DFT results

compound	symmetry	system	functional	remark	result
AlAu6Ta	P4/mmm	on the lattice of TaPt6Al	AM05	-	mean density of states in a window of roughly ±0.2 eV centred on E_F 0.509 states/eV per atom
GaAuV	P-62m	-	LDA	not the ground state	mean density of states in a window of roughly ±0.2 eV centred on E_F 1.304 states/eV per atom; spin polarisation of the electronic states near the Fermi level 47.52 %; maximum site-projected spin moment 1.675 Bohr magnetons
Ga3V2Ti	Cmmm	+2.4% uniaxial strain along [010]	MS-PBEl	-	mean density of states in a window of roughly ±0.2 eV centred on E_F 0.502 states/eV per atom; strain energy 3.135 meV atom⁻¹; uniaxial stress σ (positive in tension) 2.630 GPa
anti-ThCr2Si2-type BiEr2O2	-	-	LDA+U	-	mean density of states in a window of roughly ±0.2 eV centred on E_F 0.166 states/eV per atom; spin polarisation of the electronic states near the Fermi level -31.18 %; maximum site-projected spin moment 2.930 Bohr magnetons
TiSi2S6	P-31m	-	r²SCAN	-	mean density of states in a window of roughly ±0.2 eV centred on E_F 0.093 states/eV per atom
MnCo2Ga3	P4/mmm	-2.4% biaxial strain in the (110) plane	HSE06	-	mean density of states in a window of roughly ±0.2 eV centred on E_F 0.256 states/eV per atom; spin polarisation of the electronic states near the Fermi level -15.18 %; maximum site-projected spin moment 4.177 Bohr magnetons; strain energy 28.73 meV atom⁻¹; ⟨σ_∥⟩ (tension positive) -9.081 GPa
GeSe2	P63mc	-3% biaxial strain in the (0001) plane	LDA	-	mean density of states in a window of roughly ±0.2 eV centred on E_F 0.313 states/eV per atom; strain energy 12.89 meV atom⁻¹; ⟨σ_∥⟩ (tension positive) -3.406 GPa
ordered TaMo0.5W1.5	Cmmm	-	optB88-vdW	-	mean density of states in a window of roughly ±0.2 eV centred on E_F 0.502 states/eV per atom
NiCoHfSi3	R3m	+1% biaxial strain in the (0001) plane	PBEsol	-	mean density of states in a window of roughly ±0.2 eV centred on E_F 0.364 states/eV per atom; strain energy 2.319 meV atom⁻¹; ⟨σ_∥⟩ (tension positive) 2.617 GPa
In2AuAg	P4/mmm	at 10 GPa	WC	-	mean density of states in a window of roughly ±0.2 eV centred on E_F 0.269 states/eV per atom
Al2In2N3As	Pm	-	BLYP	-	mean density of states in a window of roughly ±0.2 eV centred on E_F 0.195 states/eV per atom
CoV	Cmmm	-	WC	-	mean density of states in a window of roughly ±0.2 eV centred on E_F 1.168 states/eV per atom; average v_F 2.236 10⁵ m/s; spin polarisation of the electronic states near the Fermi level -2.70 %; maximum site-projected spin moment 0.161 Bohr magnetons
CuCoW2	Pmm2	-	HSE06	-	mean density of states in a window of roughly ±0.2 eV centred on E_F 0.519 states/eV per atom; average v_F 4.900 10⁵ m/s
Zn5Ta	P-62m	-	r²SCAN	-	mean density of states in a window of roughly ±0.2 eV centred on E_F 0.490 states/eV per atom; orientationally averaged unscreened plasma frequency 3.976 eV; free-carrier plasma energy in the ab plane 4.401 eV; intraband plasma frequency ω_p (E ∥ c) 2.947 eV; product of resistivity and electron mean free path, averaged over directions 13.37 10⁻¹⁶ Ω m²; basal-plane ρλ 11.27 10⁻¹⁶ Ω m²
Ga3La2Sr	P4/mmm	-	WC	-	mean density of states in a window of roughly ±0.2 eV centred on E_F 0.697 states/eV per atom
CuWNi2	P4/mmm	-	LDA	-	mean density of states in a window of roughly ±0.2 eV centred on E_F 0.532 states/eV per atom; average v_F 4.328 10⁵ m/s
AuNi2Zn	I-4m2	on the lattice of AuCu2Zn	r²SCAN	-	mean density of states in a window of roughly ±0.2 eV centred on E_F 1.141 states/eV per atom; average v_F 2.326 10⁵ m/s; spin polarisation of the electronic states near the Fermi level -69.70 %; maximum site-projected spin moment 0.510 Bohr magnetons
Ti2HfC2N	P3m1	-	TPSS	-	mean density of states in a window of roughly ±0.2 eV centred on E_F 0.216 states/eV per atom
MoReB2	Amm2	on the lattice of ReCrB2	LDA	-	mean density of states in a window of roughly ±0.2 eV centred on E_F 0.392 states/eV per atom; average v_F 6.823 10⁵ m/s
GaPdZr2	P4/mmm	-	r²SCAN	-	mean density of states in a window of roughly ±0.2 eV centred on E_F 0.699 states/eV per atom; orientationally averaged unscreened plasma frequency 4.247 eV; free-carrier plasma energy in the ab plane 4.566 eV; intraband plasma frequency ω_p (E ∥ c) 3.522 eV; product of resistivity and electron mean free path, averaged over directions 13.13 10⁻¹⁶ Ω m²; basal-plane ρλ 11.41 10⁻¹⁶ Ω m²
base-centered orthorhombic (BCO) TiNi	-	-	PBEsol	-	mean density of states in a window of roughly ±0.2 eV centred on E_F 0.680 states/eV per atom; average v_F 2.147 10⁵ m/s
PbMgSi2Sb4	I-4	-	AM05	doubtful: it relaxed to a cell whose proportions differ from the given one's by over 8%	mean density of states in a window of roughly ±0.2 eV centred on E_F 0.159 states/eV per atom
Mo2WTaN4	P-3m1	at 3 GPa	vdW-DF2	-	mean density of states in a window of roughly ±0.2 eV centred on E_F 0.340 states/eV per atom
Ni3InN	Pm-3m	-	LDA (VWN)	-	mean density of states in a window of roughly ±0.2 eV centred on E_F 0.399 states/eV per atom